1. 4H-SiC (P63mc) with Mg on 1.56% of the Si sites (7.6×10²⁰ cm⁻³), periodic array of neutral dopants, site beside 4 C (quasi-cubic), at the undoped r2SCAN lattice, site symmetry 3m, no spin-orbit coupling: LAK on r2SCAN geometries (remark: not checked against measurements; another form is close in energy, and other methods may prefer it) change in CBM energy due to doping, with the host atom cores as reference 0.036 eV, fraction of spectral weight preserved at the conduction band edge 99 %, projection of the CBM state onto Mg 0.3 %, minority-minus-majority spin splitting of the conduction band minimum (CBM) 0.000 eV
2. antiferrodistortive O3SrTi, magnesium–hydrogen complex (Mg_Ti–H_i), charge -1, Cs symmetry, local vibrational mode: the 3rd highest of 3, a bend or wag of H across its bond to O: HSE06 at r2SCAN's lattice (remark: the perfect host has unstable modes in r2SCAN) ω_harm 979 cm⁻¹
3. gaseous MnF, name: manganese monofluoride: G0W0@ωB97X-D3(BJ)//ωB97X-D3(BJ) (remark: not checked against measurements) electron binding energy of occupied level 7, numbered downward from the highest with degenerate levels taken together 14.6 eV, electron binding energy of occupied level 8, numbered downward from the highest with degenerate levels taken together 15.3 eV, electron binding energy of occupied level 9, numbered downward from the highest with degenerate levels taken together 34.2 eV
4. cubic Y2O3 in Ia-3, Al on Y's site next to Hf on Y's site, charge 0, spin 1/2, on the Y site with 6 O at a mean 2.28 Å and the Y site with 6 O at a mean 2.28 Å, about C1 symmetry: r2SCAN on HSE06 geometries spin population summed over all Al atoms 0.00 electrons, spin population summed over all Hf atoms 0.00 electrons, spin population summed over all O atoms 0.38 electrons, spin population summed over all Y atoms 0.61 electrons
5. the reaction Si3H8* → SiH3SiH2SiH2* + H* on Si-terminated NiSi2(111) precovered with 15.6 Ni per nm², 1.15 nm² cell: harmonic transition-state theory on rev-vdW-DF2 (remark: this method missed its lab check on clean surfaces' barriers; an adsorbate has partly split; it may split as it lands) log₁₀ of the forward rate constant kf (s⁻¹) at 200 °C 11.1, log₁₀ of the forward rate constant kf (s⁻¹) at 300 °C 11.5, log₁₀ of the forward rate constant kf (s⁻¹) at 400 °C 11.8
6. cubic AsGa, phosphorus interstitial defect, charge state -1, free-carrier scattering neglected, defect concentration 1 × 10²⁰ cm⁻³: r2SCAN + T-matrix and Boltzmann transport (remark: this method missed its lab check on dopants that give free carriers; the defect's scattering is probably a little low) relative lowering of the 300 K lattice thermal conductivity 56 %, additional thermal resistivity at room temperature 30 m K/kW
7. amorphous indium gallium oxide with an atomic In:Ga ratio of 1:2, O atom (bonded to 1 In and 2 Ga; 3.10 Å from the defect) (the lower in coupling of 2 such) at an O vacancy (charge 0; the missing O was bonded to 2 In and 1 Ga; nearest metals Ga at 1.4 Å, In at 2.1 Å, In at 2.5 Å, Ga at 2.9 Å and Ga at 3.3 Å): DFT-r2SCAN (remark: such values missed their lab check; a learned potential made the glass) C_Q (e²qQ/h) of ¹⁷O 3.55 MHz, quadrupolar asymmetry parameter ηQ 0.67
8. amorphous gallium zinc oxide with an atomic Ga:Zn ratio of 1:2, O atom (bonded to 1 Ga and 2 Zn; 2.84 Å from the defect) at an O vacancy (charge +2; the missing O was bonded to 4 Zn; nearest metals Zn at 2.2 Å, Zn at 2.6 Å, Zn at 2.8 Å, Ga at 3.1 Å and Zn at 3.3 Å): DFT-r2SCAN (remark: not checked against measurements; a learned potential made the glass; includes a lasting rearrangement of the glass; without the cell's charged background, about 0.2 eV higher per unit of positive charge; with the core hole its sign may differ) O 1s binding energy shift in the initial-state approximation, relative to the O mean in the pristine film 0.02 eV, O 1s BE shift (initial state only, same atom, defective minus pristine) 0.34 eV
9. aqueous SiF3-N(CH3)SiH3 + HF + H3O⁺ reaction (Si–N cleavage, SiCN cluster model), 3 additional explicit water molecules, 1 M preassociated etchant, associative pathway: r2SCAN-D4/SMD//B3LYP-D4 (remark: this method missed its lab check; the change with temperature is unreliable; rough, as its top isn't a saddle; ωB97M-V's Si-N barriers are far below those from measured etch rates) common logarithm of the transition-state theory (TST) rate per bond per second with 1 molar pre-associated etchant at 80 °C 4.0
10. amorphous InGaZnO_x (In/Ga/Zn molar ratio 4/2/3), Zn atom (with a share of the trapped electrons; neighbours O at 1.93, 2.00 and 2.08 Å; nearest metal In at 2.52 Å; 1.8 Å from the defect) at an O vacancy with one H 2.7 Å away (charge -1; as H on metal; the missing O was bonded to 1 In, 1 Ga and 1 Zn; the metals nearest to the vacant site are Zn at 1.8 Å, In at 1.8 Å, In at 2.8 Å, In at 2.9 Å and Ga at 3.1 Å): HSE06 on r2SCAN geometries (remark: such values missed their lab check; a learned potential made the glass; metals trap two of the electrons, and in HSE06 such forms are almost never as stable as charge +1) zinc-67 quadrupolar coupling C_Q 16.6 MHz, quadrupolar asymmetry parameter ηQ 0.52
11. amorphous indium gallium oxide with an atomic In:Ga ratio of 2:1, O atom (bonded to 4 In; 2.81 Å from the defect) at an O vacancy (charge +2; the missing O was bonded to 4 In; nearest metals In at 1.8 Å, In at 2.3 Å, In at 2.5 Å, In at 2.8 Å and Ga at 3.5 Å): LAK on r2SCAN geometries (remark: such values missed their lab check; a learned potential made the glass; includes a lasting rearrangement of the glass) C_Q (e²qQ/h) of ¹⁷O 4.13 MHz
12. amorphous GeSe, reaction Ge-Ge + H2O → Ge-OH + H-Ge of one molecule with one Ge-Ge bond, at one 2.56 Å bond picked as typical, with the attacked Ge bonded to 1 Se and 2 Ge, and the leaving Ge to 1 Se and 3 Ge at angles of 98°, 128° and 132° to the bond: transition-state theory on r2SCAN+rVV10 (remark: not checked against measurements; a learned potential made the glass; other bonds change too; may be several orders of magnitude too high; the attacked bond doesn't fully break; includes a lasting rearrangement of the glass; no tunnelling or back reaction) log10(r/s⁻¹) for the per-bond rate r at 25 °C and an equilibrium gas pressure of 1 bar -20.6
13. bare GaN(10-10), ordered monolayer of the thiol C7H8S (R-SH → RS* + H*, R = benzyl, H* on a surface anion), 4.06 molecules per nm², 2 per cell: r2SCAN+rVV10 on rev-vdW-DF2 geometries (remark: not checked against measurements) reaction energy per molecule relative to the uncoated surface and gas-phase molecules (negative = favorable) -3.30 eV
14. monoclinic O2Zr, gallium–vacancy complex (Ga_Zr–v_O), charge -2, spin 1/2, on the O site with 3 Zr at a mean 2.09 Å, about C1 symmetry, nucleus: Zr with 7 O at 2.04 to 2.27 Å, 3.46 Å from the atom with the most spin: DFT-HSE06 (remark: hardly checked against measurements for such a metal; much of the isotropic part may be the PAW potential's error; the isotropic part is numerically unsure by about 3 MHz; the orbital term is left out, and may be large; the isotropic part lacks core polarization) a_iso(⁹¹Zr) -10.4 MHz
15. zinc-blende GaP in F-43m, magnesium–oxygen complex (Mg_Ga–O_P), charge -1, Cs symmetry, local vibrational mode: the 3rd highest of 3, in a phonon gap: DFT-r2SCAN proportion of the vibrational mode's kinetic energy localised on the magnesium of the defect 0.20, fraction of the mode's kinetic energy on a Ga atom 1.94 Å from the defect's O atom (larger fraction of 2 such atoms) 0.10, kinetic energy fraction of the mode localized on the smaller contributor of the 2 Ga neighbors at 1.94 Å from the defect O 0.10, fraction of the mode's kinetic energy on a P atom 2.55 Å from the defect's Mg atom (larger fraction of 2 such atoms) 0.10, kinetic energy fraction of the mode localized on the smaller contributor of the 2 P neighbors at 2.55 Å from the defect Mg 0.10, proportion of the vibrational mode's kinetic energy localised on the oxygen of the defect 0.05
16. Pt(111)/w-AlN(0001)/Pt(111) capacitor in short circuit, 8 cation planes thick, fcc Pt strained to fit the film, abrupt single-domain model, with 1 N added for each outermost cation at its top interface, polarized toward the top interface: r2SCAN+rVV10 (remark: not checked against measurements; an electrode reconstructed; an electrode reconstructed in the reference capacitor; includes any change in the interface's reconstruction) nitridation energy of the stoichiometric interface (relative to N2 at 0 K, uncorrected) 1.05 eV per N added
17. anatase (O2Ti), bismuth substitutional on titanium, charge 0, spin 1/2, about D2d symmetry, nucleus: O with 3 Ti at 1.93 to 1.95 Å, 4.83 Å from the atom with the most spin, mean of 4 alike: r2SCAN on HSE06 geometries (remark: this charge is never the stable one; in a test radical the isotropic part was over 25% off the all-electron value) a_iso(¹⁷O) -1.55 MHz, ¹⁷O anisotropic hfi parameter (A∥ − a)/2 -1.30 MHz
18. isolated Mn(ads) on biaxially strained Ru(0001) (ε = −1.5%, compressive): DFT-PBEsol (remark: not checked against measurements) Ed (hopping, easiest direction) 0.183 eV
19. polar orthorhombic (Pca21) ZrO2 with Sc on 3.12% of the cation sites and V on 3.12% of the cation sites, stress-free, one quasi-random Zr30ScVO64 cell, lowest unconstrained path found for polarization reversal in 32 formula units: DFT-r2SCAN (remark: not checked against measurements; its saddle is one of uniform reversal) barrier height for polarization switching 21.7 meV per formula unit
20. amorphous indium gallium oxide with an atomic In:Ga ratio of 1:1, O atom (bonded to 1 In and 2 Ga; 2.96 Å from the defect) at interstitial H (charge -1; as a hydroxyl; nearest metals Ga at 2.4 Å, In at 2.7 Å, In at 2.8 Å, Ga at 3.0 Å and Ga at 3.1 Å): DFT-r2SCAN (remark: such values missed their lab check; a learned potential made the glass; it may ionize in a larger cell; metals trap two of the electrons, and in HSE06 such forms are almost never as stable as charge +1) C_Q (e²qQ/h) of ¹⁷O 4.27 MHz, quadrupolar asymmetry parameter ηQ 0.36
21. bare Nb(110), ordered monolayer of the amine C4H11N (R-NH2 → RNH2*, R = butyl), 5.21 molecules per nm², 2 per cell: rev-vdW-DF2 (remark: this kind of calculation missed its lab check) film thickness from the topmost atom of the uncoated substrate to the topmost atom of the monolayer, ignoring hydrogen 7.3 Å
22. pyridine adsorbed on bare Ge(111), with adatoms and rest atoms (2×2), intact molecule, surface coverage 0.60 nm^-2: rev-vdW-DF2//r2SCAN+rVV10 (remark: the same calculation in r2SCAN+rVV10 missed its lab check) adsorption energy, negative when adsorption is favourable -0.63 eV
23. Si2W, step running along the [001] direction on the (110) facet, C11b structure, unreconstructed, one layer high, from the vicinal (320) surface with terraces 11.3 Å wide: LDA on rescaled PBEsol geometries (remark: the same calculation in r2SCAN+rVV10 missed its lab check) formation energy per step-edge period 1141 meV, step formation energy β per unit length 146.4 meV/Å
24. 3C-CSi, copper substitutional on silicon, 3C polytype, charge +1, spin 1, about C3v symmetry, nucleus: Si with 4 C at 1.87 to 1.90 Å, 3.13 Å from the atom with the most spin, mean of 3 alike: DD-PBE0 on HSE06 geometries (remark: the isotropic part lacks core polarization) isotropic hyperfine constant a(²⁹Si) -2.28 MHz, A_dip(²⁹Si) (A∥ = A_iso + 2A_dip) -0.50 MHz